Simulation summary

formula	system	theory	remark	dissociation energy at 0 K [eV]
cleavage of free MoO3⁺ into MoO2 and O with the charge retained on the O fragment	-	ωB97M-V//ωB97X-D3(BJ)	not checked against measurements	8.49
gas-phase dissociation MnMe(CO)3⁺ → MnMe(CO)2⁺ + CO	-	ωB97M-V//ωB97X-D3(BJ)	not checked against measurements; far from the other functionals; a ground state's spin is unsure	0.59
Br atom loss from gas-phase InCl2Br⁻ to give InCl2⁻	-	ωB97M-V//ωB97X-D3(BJ)	not checked against measurements	2.25
gas-phase dissociation SeMe(NCO)⁺ → Se(NCO) + CH3⁺	-	ωB97M-V//ωB97X-D3(BJ)	not checked against measurements	3.82
Ru(CO)3⁻ + PH3 dissociation channel of gas-phase Ru(CO)3(PH3)⁻	-	ωB97M-V//ωB97X-D3(BJ)	not checked against measurements	1.24
loss of F⁻ from gaseous IrF(CO)3⁻ to give Ir(CO)3	-	ωB97M-V//ωB97X-D3(BJ)	not checked against measurements	2.74
gas-phase dissociation Ga(MeCp)⁺ → Ga⁺ + MeCp	-	ωB97M-V//ωB97X-D3(BJ)	not checked against measurements	1.58
gas-phase dissociation AlCl3(C2H4)⁺ (in loosely held pieces) → AlCl3 + C2H4⁺	-	ωB97M-V//ωB97X-D3(BJ)	not checked against measurements; DFT may falsely share the charge between the ion's pieces	0.71
the gas-phase dissociation SnH3(OMe)⁺ → SnH2(OMe)⁺ + H	-	ωB97M-V//ωB97X-D3(BJ)	not checked against measurements	1.30
gas-phase dissociation RhMe(CO)⁺ → Rh(CO)⁺ + CH3	-	ωB97M-V//ωB97X-D3(BJ)	not checked against measurements; unsure, as CCSD(T) disagrees	2.15
fragmentation of gaseous NH3⁺ to NH2⁺ and a neutral H atom	-	ωB97M-V//ωB97X-D3(BJ)	not checked against measurements	5.53
the gas-phase dissociation TeCl(OMe)⁻ → TeCl⁻ + OCH3	-	ωB97M-V//ωB97X-D3(BJ)	not checked against measurements	1.79
gas-phase dissociation SnCl3(OtBu)⁻ → SnCl3⁻ + OtBu	-	ωB97M-V//ωB97X-D3(BJ)	not checked against measurements	1.23
Cl-atom loss from the weakly bound gas-phase complex BCl2(OH2)⁻ to give BCl(OH2)⁻	-	ωB97M-V//ωB97X-D3(BJ)	not checked against measurements	4.97
the gas-phase dissociation Nb(NtBu)H3⁻ → NbH3 + NtBu⁻	-	ωB97M-V//ωB97X-D3(BJ)	not checked against measurements; unsure, as CCSD(T) disagrees; a structure keeps a stray imaginary mode	6.60
cleavage of free SiH2ClBr⁺ into SiHClBr and H with the charge retained on the H fragment	-	ωB97M-V//ωB97X-D3(BJ)	not checked against measurements	6.66
gas-phase dissociation SiH2(py)⁺ → SiH(py) + H⁺	py: pyridine	ωB97M-V//ωB97X-D3(BJ)	not checked against measurements	10.05
gas-phase dissociation InMe3(py)⁺ → InMe2(py)⁺ + CH3	py: pyridine	ωB97M-V//ωB97X-D3(BJ)	not checked against measurements	0.39
the gas-phase dissociation Al(OEt)3⁺ → Al(OEt)2⁺ (rearranged) + OEt	-	ωB97M-V//ωB97X-D3(BJ)	not checked against measurements; a structure keeps a stray imaginary mode	2.13
Mg(NH2)⁺ formation via neutral loss of NH2 from Mg(NH2)2⁺ in the gas phase	-	ωB97M-V//ωB97X-D3(BJ)	not checked against measurements	2.11
the gas-phase dissociation ZnCl2(NHMe2)⁻ → ZnCl(NHMe2) + Cl⁻	-	ωB97M-V//ωB97X-D3(BJ)	not checked against measurements	1.53
the gas-phase dissociation SiMe3(nBu)⁺ → SiMe2(nBu)⁺ + CH3	-	ωB97M-V//ωB97X-D3(BJ)	not checked against measurements	0.91
the gas-phase dissociation AsHCl2⁻ → AsHCl + Cl⁻	-	ωB97M-V//ωB97X-D3(BJ)	not checked against measurements	1.29
gas-phase dissociation ZnEt(SiMe3)⁻ → Zn(SiMe3) + C2H5⁻	-	ωB97M-V//ωB97X-D3(BJ)	not checked against measurements; the ion is at best metastable	2.71